hydroxylated α-cristobalite SiO2(101) with 4.9 single silanols per nm², reaction O-Zr(NEtMe)3* + NH3 → O-Zr(NH2)(NEtMe)2* + HNEtMe (co-reactant's ligand exchange; following O-H* + Zr(NEtMe)4 → O-Zr(NEtMe)3* + HNEtMe; the grafted Zr is bonded to one O and one OH of the surface), lateral cell area of 1.63 nm²
functional: transition-state theory on ωB97M-V//r2SCAN+rVV10
remark: r2SCAN+rVV10 missed its lab check on barriers; a lower path may exist; the products lie above the transition state
log₁₀ of the rate of crossing the barrier from the gas, per free site, in s⁻¹, at p = 1 Torr and T = 100 °C: 3.7
log₁₀ of the rate of crossing the barrier from the gas, per free site, in s⁻¹, at p = 1 Torr and T = 200 °C: 3.2
log₁₀ of the rate of crossing the barrier from the gas, per free site, in s⁻¹, at p = 1 Torr and T = 300 °C: 3.0
log₁₀ of the rate of crossing the barrier from the gas, per free site, in s⁻¹, at p = 1 Torr and T = 400 °C: 2.8
log10 of the rate coefficient in s⁻¹ for crossing the barrier out of the adsorbed state at 100 °C: 5.3
log10 of the rate coefficient in s⁻¹ for crossing the barrier out of the adsorbed state at 200 °C: 6.8

2×1-reconstructed silicon (001) surface passivated with hydrogen, reaction SnCl2(g) + H* → SnHCl2* (insertion in a surface bond) at a surface Si atom, lateral cell size 2.36 nm²
functional: transition-state theory on HSE06-D3(BJ)//r2SCAN+rVV10
remark: not checked against measurements
base-10 logarithm of the forward reaction rate (s⁻¹ per vacant site) for the gaseous reactant at 1 Torr and 400 °C: -4.2
base-10 logarithm of the forward reaction rate (s⁻¹ per vacant site) for the gaseous reactant at 1 Torr and 600 °C: -2.8
base-10 logarithm of the forward reaction rate (s⁻¹ per vacant site) for the gaseous reactant at 1 Torr and 800 °C: -1.9
base-10 logarithm of the forward reaction rate (s⁻¹ per vacant site) for the gaseous reactant at 1 Torr and 1000 °C: -1.2
common logarithm of the rate coefficient in s⁻¹ for reaction from the adsorbed state at T = 400 °C: 1.8
common logarithm of the rate coefficient in s⁻¹ for reaction from the adsorbed state at T = 600 °C: 4.3

Si(001)-(2×1) with all other surface sites capped by H, reaction SiHCl3(g) → SiCl3* + H* (dissociative adsorption) at the two atoms of one dimer (bare Ge and bare Ge), lateral cell area of 2.36 nm²
functional: transition-state theory on RPBE//r2SCAN+rVV10
remark: r2SCAN+rVV10 missed its lab check on barriers
log₁₀ of the rate of crossing the barrier from the gas, per free site, in s⁻¹, at p = 1 Torr and T = 400 °C: -6.0
log₁₀ of the rate of crossing the barrier from the gas, per free site, in s⁻¹, at p = 1 Torr and T = 600 °C: -4.3
log₁₀ of the rate of crossing the barrier from the gas, per free site, in s⁻¹, at p = 1 Torr and T = 800 °C: -3.2
log₁₀ of the rate of crossing the barrier from the gas, per free site, in s⁻¹, at p = 1 Torr and T = 1000 °C: -2.4